Calculated properties

formula & symmetry & system & method & remark & net unpaired spin inside the atomic Voronoi polyhedron [electrons] \\
\hline
4H-silicon carbide & - & Os substitutional on Si, 4H polytype, charge +2, spin 1, on the quasi-cubic site of Si, about C3v symmetry, nucleus: C with 3 Si at 1.92 to 1.94 Å and 1 Os at 1.94 Å, 1.94 Å from the atom with the most spin, mean of 3 alike & r2SCAN on HSE06 geometries & - & 0.075 \\
HfZrO4 & Pc & Y on Zr's site next to Y on Zr's site, polar orthorhombic phase, Hf and Zr in alternate (001) planes, charge -1, spin 1/2, about C1 symmetry, nucleus: Hf with 7 O at 2.05 to 2.21 Å, 2.17 Å from the atom with the most spin & DD-PBE0 on HSE06 geometries & this charge is never the stable one & -0.015 \\
monoclinic HfO2 & P21/c & Ca on Hf's site next to W on Hf's site, charge +1, spin 1/2, about C1 symmetry, nucleus: Hf with 7 O at 2.05 to 2.26 Å, 3.78 Å from the atom with the most spin & r2SCAN on HSE06 geometries & this charge is never the stable one & -0.001 \\
wurtzite AlN & P63mc & Tc on Al's site, charge -2, spin 2, about Cs symmetry, nucleus: Al with 4 N at 1.87 to 1.90 Å, 5.09 Å from the atom with the most spin, mean of 2 alike & r2SCAN on HSE06 geometries & - & 0.006 \\
cubic gallium arsenide & - & Si substitutional on As paired with a Ga antisite on the As site, charge 0, spin 1/2, about C1 symmetry, nucleus: Ga with 1 Ga at 2.39 Å and 3 As at 2.43 to 2.49 Å, 2.39 Å from the atom with the most spin & PBEsol on HSE06 geometries & sensitive to the k-mesh & 0.003 \\